tetragonal polymorph of Hf0.5Zr0.5O2 (P42/nmc) with titanium replacing 12.5% of the host cations, epitaxial constraint: polar phase (111), biaxial strain -2%, orientation of lowest energy for this phase, 1 SQS, Hf14Zr14Ti4O64 by HSE06 on r2SCAN+rVV10 geometries (remark: the same calculation in r2SCAN+rVV10 missed its lab check; the tetragonal cell is distorted, and is tetragonal only on average) → ΔE vs. polar Pca21 film -14.9 meV per formula unit
polar o-ZrO2 co-doped on the cation sublattice with La (6.25%) and Ta (6.25%), epitaxial constraint: polar phase (001), biaxial strain -2%, orientation of lowest energy for this phase, 1 SQS, Zr28La2Ta2O64 by r2SCAN+rVV10 (remark: not checked against measurements) → ΔE vs. polar Pca21 film -22.2 meV per formula unit
tetragonal P42/nmc HfO2 with La substituting 6.25% of the cation sites and charge-compensating vacancies on 1.56% of the O sites, epitaxial constraint: polar phase (001), biaxial strain -1%, orientation of lowest energy for this phase, 1 SQS, Hf30La2O63 by r2SCAN+rVV10 (remark: this method missed its lab check; the tetragonal cell is distorted, and is tetragonal only on average) → ΔE vs. polar Pca21 film 34.5 meV per formula unit
antipolar Pbca-Hf0.5Zr0.5O2 with 3.12% of the host cations replaced by magnesium and 1.56% of the oxygen sites left vacant to compensate, epitaxial constraint: polar phase (001), biaxial strain +3%, orientation of lowest energy for this phase, 1 SQS, Zr16Hf15MgO63 by HSE06 on r2SCAN+rVV10 geometries (remark: not checked against measurements) → ΔE vs. polar Pca21 film -13.3 meV per formula unit
tetragonal (P42/nmc) ZrO2 with Ba on 6.25% of the cation sites and compensating vacancies on 3.12% of the O sites, clamped to the polar phase's (111) plane at -2% biaxial strain, in its own lowest orientation, one quasi-random Zr30Ba2O62 cell by PBEsol (remark: the same calculation in r2SCAN+rVV10 missed its lab check; the tetragonal cell is distorted, and is tetragonal only on average) → ΔE vs. polar Pca21 film -24.0 meV per formula unit
Gd-doped monoclinic Hf0.5Zr0.5O2 (P21/c) with Gd on 12.5% of cation sites and charge-compensating vacancies on 3.12% of O sites, epitaxial constraint: polar phase (001), biaxial strain -2%, orientation of lowest energy for this phase, 1 SQS, Hf14Zr14Gd4O62 by r2SCAN+rVV10 (remark: not checked against measurements) → ΔE vs. polar Pca21 film 2.9 meV per formula unit
La-doped monoclinic ZrO2 (P21/c) with La on 6.25% of cation sites and charge-compensating vacancies on 1.56% of O sites, epitaxial constraint: polar phase (001), biaxial strain 0%, orientation of lowest energy for this phase, 1 SQS, Zr30La2O63 by r2SCAN (remark: not checked against measurements) → ΔE vs. polar Pca21 film -18.3 meV per formula unit
Zn-doped polar orthorhombic Hf0.5Zr0.5O2 (Pca2₁) with Zn on 3.12% of cation sites and charge-compensating vacancies on 1.56% of O sites, epitaxial constraint: polar phase (111), biaxial strain -2%, orientation of lowest energy for this phase, 1 SQS, Zr16Hf15ZnO63 by r2SCAN (remark: not checked against measurements) → ΔE vs. polar Pca21 film 0.0 meV per formula unit
tetragonal (P42/nmc) ZrO2 with N on 3.12% of the anion sites and compensating vacancies on 1.56% of the O sites, clamped to the polar phase's (111) plane at -2% biaxial strain, in its own lowest orientation, Zr32O61N2 cell by LDA (remark: the same calculation in r2SCAN+rVV10 missed its lab check) → ΔE vs. polar Pca21 film -25.8 meV per formula unit
tetragonal P42/nmc HfO2 with Y substituting 6.25% of the cation sites and charge-compensating vacancies on 1.56% of the O sites, epitaxial constraint: polar phase (111), biaxial strain +1%, orientation of lowest energy for this phase, 1 SQS, Hf30Y2O63 by r2SCAN+rVV10 (remark: this method missed its lab check; the tetragonal cell is distorted, and is tetragonal only on average) → ΔE vs. polar Pca21 film 32.8 meV per formula unit
polar orthorhombic (Pca21) HfO2 with Sn on 6.25% of the cation sites, clamped to the polar phase's (111) plane at 0% biaxial strain, in its own lowest orientation, one quasi-random Hf30Sn2O64 cell by r2SCAN (remark: not checked against measurements) → ΔE vs. polar Pca21 film 0.0 meV per formula unit
Mg-doped monoclinic Hf0.5Zr0.5O2 (P21/c) with Mg on 6.25% of cation sites and charge-compensating vacancies on 3.12% of O sites, epitaxial constraint: polar phase (111), biaxial strain 0%, orientation of lowest energy for this phase, 1 SQS, Hf15Zr15Mg2O62 by r2SCAN+rVV10 (remark: not checked against measurements; the monoclinic phase is strongly distorted) → ΔE vs. polar Pca21 film 36.6 meV per formula unit